t-HfO₂(100) surface, 7.1 Å slab by DFT (LDA) => surface energy 1.4 J m⁻²
CrSr₃N₃(0001) surface (P6₃/m), 10.5 Å slab by DFT-PBE (remark: doubtful) => surface energy 0.6 J m⁻²
lautite (CuAsS) (Pnma), (010) face, 5.6 Å slab by PET-OMat-S (machine-learned potential) => surface energy 0.4 J m⁻²
wurtzite CdSe (P63mc), (10-10) surface, 3.8 Å film by DFT-PBE => surface energy 0.2 J m⁻²
AlIn₂P₂As(112̄0) surface (P3m1), 8.3 Å slab by DFT (LDA) (remark: doubtful: it includes the strain energy of another functional's geometry) => surface energy 0.7 J m⁻²
Pt₂CoFe(110) surface (Pmmm), 8.8 Å slab by DFT-PBEsol (remark: doubtful: it includes the strain energy of another functional's geometry) => surface energy 2.1 J m⁻²
CuCo(100) surface (C2/m), 16.2 Å slab by PET-OMat-S (machine-learned potential) => surface energy 1.8 J m⁻²
AuAgSSe(112̄0) surface (R3m), 4.0 Å slab by DFT-PBEsol (remark: doubtful: it includes the strain energy of another functional's geometry) => surface energy 0.2 J m⁻²
NbTaC₂(112̄0) surface (R3̄m), 4.7 Å slab by WC (remark: doubtful: it includes the strain energy of another functional's geometry) => surface energy 3.7 J m⁻²
KSbSe2 (P2/c), (001) surface, 18.8 Å film by PET-OMat-S+D3(BJ) (machine-learned potential) => surface energy 0.3 J m⁻²
MoHfCN(112̄0) surface (P3m1), 7.4 Å slab by DFT-r2SCAN => surface energy 2.8 J m⁻²
SnAgAu₂(001) surface (Cmcm), 9.8 Å slab by DFT-r2SCAN (remark: doubtful: it includes the strain energy of another functional's geometry) => surface energy 0.5 J m⁻²